harmonic transition-state theory on r²SCAN+rVV10//rev-vdW-DF2 run on reaction Ru(chd)(CO)3* → Ru(chd)(CO)2* + CO* on Ru(0001) precovered with 5.0 O per nm², 1.59 nm² cell, chd: 1,3-cyclohexadiene (remark: the same calculation in rev-vdW-DF2 missed its lab check on clean surfaces' barriers; may be too fast, as any rise to the separated fragments isn't counted) finished: log10 of the forward rate constant in s⁻¹ at 200 °C = 10.0, log10 of the forward rate constant in s⁻¹ at 300 °C = 10.6, log10 of the forward rate constant in s⁻¹ at 400 °C = 11.0, log10 of the reactive sticking probability at 300 °C, assuming no blocking by the layer = 0.0
harmonic transition-state theory on optB88-vdW//rev-vdW-DF2 run on splitting of chemisorbed SiBrCl3 into adsorbed SiCl3 and a bromine adatom on Si-terminated TaSi2(10-12) (remark: the same calculation in rev-vdW-DF2 missed its lab check on barriers) finished: log10 of the forward rate constant in s⁻¹ at 200 °C = 7.9, log10 of the forward rate constant in s⁻¹ at 300 °C = 8.7, log10 of the forward rate constant in s⁻¹ at 400 °C = 9.2, log10 of the reverse rate coefficient in s⁻¹ per surface site at 300 °C, for unit coverages of the reacting species = -1.1, log10 of the reactive sticking probability at 300 °C = -3.4
harmonic transition-state theory on optB88-vdW//rev-vdW-DF2 run on reaction chd* → cyclo[CH2CHCHCHCHCH]* + H* on Al-terminated γ-TiAl(110), chd: 1,3-cyclohexadiene (remark: the same calculation in rev-vdW-DF2 missed its lab check on barriers) finished: log10 of the forward rate constant in s⁻¹ at 200 °C = 5.2, log10 of the forward rate constant in s⁻¹ at 300 °C = 6.4, log10 of the forward rate constant in s⁻¹ at 400 °C = 7.3, log10 of the reverse rate coefficient in s⁻¹ per surface site at 300 °C, for unit coverages of the reacting species = 3.8, log10 of the reactive sticking probability at 300 °C = -3.9
harmonic transition-state theory on rev-vdW-DF2 run on reaction MoHCp(CO)* → MoH(Cp)* + CO* on Mo(110) (remark: this method missed its lab check on barriers; only an estimate, as no saddle converged; further bonds break past the saddle) finished: log10 of the forward rate constant in s⁻¹ at 200 °C = 3.4, log10 of the forward rate constant in s⁻¹ at 300 °C = 5.2, log10 of the forward rate constant in s⁻¹ at 400 °C = 6.4, log10 of the reverse rate coefficient in s⁻¹ per surface site at 300 °C, for unit coverages of the reacting species = 9.3
harmonic transition-state theory on rev-vdW-DF2 run on bond-breaking step that turns adsorbed CO2 into adsorbed CO plus oxygen adatom on Al/Ir-terminated IrAl(110) (remark: this method missed its lab check on barriers) finished: log10 of the forward rate constant in s⁻¹ at 200 °C = 11.5, log10 of the forward rate constant in s⁻¹ at 300 °C = 11.9, log10 of the forward rate constant in s⁻¹ at 400 °C = 12.2, log10 of the reverse rate coefficient in s⁻¹ per surface site at 300 °C, for unit coverages of the reacting species = -0.6, log10 of the reactive sticking probability at 300 °C = -0.7
harmonic transition-state theory on r²SCAN+rVV10//rev-vdW-DF2 run on cyclo[CCHCHCHCHCH](ads) → cyclo[CCCHCHCHCH](ads) + H(ads) on the mixed Ru/Si-terminated (110) surface of CsCl-structured RuSi (remark: the same calculation in rev-vdW-DF2 missed its lab check on barriers) finished: log10 of the forward rate constant in s⁻¹ at 200 °C = 3.9, log10 of the forward rate constant in s⁻¹ at 300 °C = 5.6, log10 of the forward rate constant in s⁻¹ at 400 °C = 6.7, log10 of the reverse rate coefficient in s⁻¹ per surface site at 300 °C, for unit coverages of the reacting species = 9.3
harmonic transition-state theory on optB88-vdW//rev-vdW-DF2 run on elementary step CCHCHCCCHO* + * → CCHCHCCCO* + H* on Rh(211) (remark: the same calculation in rev-vdW-DF2 missed its lab check on barriers) finished: log10 of the forward rate constant in s⁻¹ at 200 °C = 6.1, log10 of the forward rate constant in s⁻¹ at 300 °C = 7.3, log10 of the forward rate constant in s⁻¹ at 400 °C = 8.1, log10 of the reverse rate coefficient in s⁻¹ per surface site at 300 °C, for unit coverages of the reacting species = 7.3
harmonic transition-state theory on optB88-vdW//rev-vdW-DF2 run on the reaction CH2CHN* → CHCHN* + H* on Al/Ni-terminated NiAl(110) (remark: the same calculation in rev-vdW-DF2 missed its lab check on barriers) finished: log10 of the forward rate constant in s⁻¹ at 200 °C = 5.2, log10 of the forward rate constant in s⁻¹ at 300 °C = 6.6, log10 of the forward rate constant in s⁻¹ at 400 °C = 7.6, log10 of the reverse rate coefficient in s⁻¹ per surface site at 300 °C, for unit coverages of the reacting species = 8.3
harmonic transition-state theory on r²SCAN+rVV10//rev-vdW-DF2 run on the reaction CH2CCHC(CH2)OH* → CH2CCHC(CH2)O* + H* on Si-terminated PtSi(011) (axes b < a < c) (remark: the same calculation in rev-vdW-DF2 missed its lab check on barriers; the barrier may be too low, as DFT didn't follow the whole path) finished: log10 of the forward rate constant in s⁻¹ at 200 °C = 8.0, log10 of the forward rate constant in s⁻¹ at 300 °C = 8.5, log10 of the forward rate constant in s⁻¹ at 400 °C = 8.9, log10 of the reverse rate coefficient in s⁻¹ per surface site at 300 °C, for unit coverages of the reacting species = 0.8, log10 of the reactive sticking probability at 300 °C = 0.0
harmonic transition-state theory on optB88-vdW//rev-vdW-DF2 run on cyclo[C(CH)CHCHCHCH]_ads → cyclo[C(C)CHCHCHCH]_ads + H_ads at the iridium (211) surface (remark: the same calculation in rev-vdW-DF2 missed its lab check on barriers) finished: log10 of the forward rate constant in s⁻¹ at 200 °C = 9.1, log10 of the forward rate constant in s⁻¹ at 300 °C = 9.8, log10 of the forward rate constant in s⁻¹ at 400 °C = 10.4, log10 of the reverse rate coefficient in s⁻¹ per surface site at 300 °C, for unit coverages of the reacting species = 5.1
harmonic transition-state theory on optB88-vdW//rev-vdW-DF2 run on the reaction acac* → CH3C(O)CHC(CH2)O* + H* on Si-terminated IrSi(011) (axes b < a < c), acac: acetylacetonate (remark: the same calculation in rev-vdW-DF2 missed its lab check on barriers) finished: log10 of the forward rate constant in s⁻¹ at 200 °C = 11.4, log10 of the forward rate constant in s⁻¹ at 300 °C = 11.9, log10 of the forward rate constant in s⁻¹ at 400 °C = 12.2, log10 of the reverse rate coefficient in s⁻¹ per surface site at 300 °C, for unit coverages of the reacting species = 9.9
harmonic transition-state theory on RPBE//rev-vdW-DF2 run on the reaction HiPr-amd* → iPr-amd* + H* on Cu(111), HiPr-amd: N,N'-diisopropylacetamidine, iPr-amd: N,N'-diisopropylacetamidinate (remark: the reactant is unbound in this method, so this means little) finished: log10 of the forward rate constant in s⁻¹ at 200 °C = 0.4, log10 of the forward rate constant in s⁻¹ at 300 °C = 2.6, log10 of the forward rate constant in s⁻¹ at 400 °C = 4.1